| compound | system | method | remark | result |
|---|---|---|---|---|
| Si(100)-(2×1):H with one H bonded to each Si of every dimer | band of the antisymmetric deformation of CH3 bonded to Si (6 modes per cell) at the reacting site after the step Si-H* + SiMe3Cl → Si-SiMe3* + HCl, supercell cross-section 1.2 nm² | r2SCAN+rVV10 | the product may have lower forms | harmonic wavenumber (intensity-weighted mean) 1438 cm-1; harmonic wavenumber with D in place of H 1038 cm-1 |
| amorphous SiO2 with a surface OH density of 4.1 nm⁻² | band of the rock of CH2 bonded to C and Si (mixed with the rock of CH2 bonded to two C; the lower in wavenumber of 2 such; one mode per cell) at the reacting site after the step O-H* + Si(nPr)(OMe)3 → O-Si(nPr)(OMe)2* + MeOH, supercell cross-section 1.5 nm² | r2SCAN+rVV10 | such values missed their lab check in r2SCAN+rVV10; one small patch, and a learned potential made the glass; the product may have lower forms; less sure, as it couples to atoms that were held | harmonic wavenumber 678 cm-1; harmonic wavenumber with D in place of H 524 cm-1 |